Computed values

Q: What does DFT-PBE give for an Al-for-Ga substitution (Al(Ga)) in GaNb2C MAX phase (25% Al)?
A: The D(E) averaged from about 0.4 eV below to about 0.4 eV above EF is 0.405 states/eV per atom.

Q: What does rev-vdW-DF2 give for a neutral Se-site vacancy (V(Se)) (site 2 of 3) in Mo3WS5Se3 (Cm) (24-atom cell, from the pure elements) (remark: doubtful: it includes the strain energy of another functional's geometry)?
A: The formation energy E_f is 2.6 eV.

Q: What does revPBE give for the (010) surface plane of SiGeO4 (Cmmm) (15.5 Å film) (remark: doubtful: it includes the strain energy of another functional's geometry)?
A: The surface energy γ is 0.7 J m⁻².

Task: estimate the DFT-PBEsol result for an In-for-Ga substitution (In(Ga)) (site 1 of 6) in Ga6PAs5 (P3m1) (1 in 18).
Answer: substitution energy E_sub 0.2 eV

Task: estimate the PET-OMat-S (machine-learned potential) result for a Nb-for-Ta substitution (Nb(Ta)) in MoWTa (I4mm) (1 in 9).
Answer: substitution energy E_sub 0.2 eV

When CuGaSe2 (I-42d) is measured, the electron affinity is 4 eV.
Task: estimate the DFT-PBE result for the (110) surface of chalcopyrite CuGaSe2 (I-42d) (8.0 Å film).
Answer: conduction band minimum below the vacuum level 4.1 eV

Task: estimate the DFT-PBEsol result for beta-tin-type InSb (under -0.8% of biaxial strain in the (001) plane).
Answer: D(E) averaged from about 0.4 eV below to about 0.4 eV above EF 0.405 states/eV per atom

Experiment gives Co (Fm-3m) a mean surface energy of 2.282 J/m² (high temperature, near melting point).
Task: estimate the DFT-PBE result for the (311) surface plane of fcc Co (13.8 Å film).
Answer: surface energy γ 2.6 J m⁻²

Q: What does PBE+D3(BJ) give for an atomically thin sheet of In4TeSeS2 (Cm) (1 layer)?
A: The formation enthalpy is -0.4 eV per atom.

Q: What does DFT-r2SCAN give for the (10-10) surface of nickeline (NiAs) (P63/mmc) (9.4 Å film)?
A: The mean nearest-neighbour distance is 2.367 Å, the extent of the slab's atomic coordinates along the surface normal is 8.031 Å and the closest atom–atom distance is 2.348 Å.

Task: estimate the DFT-PBE result for a neutral O vacancy in HfGeO4 (I41/a) (24-atom cell, from the pure elements).
Answer: formation energy E_f 3.8 eV

Task: estimate the PBE0 result for the (001) surface plane of rock salt ScN (6.8 Å film).
Answer: ionization potential 4.4 eV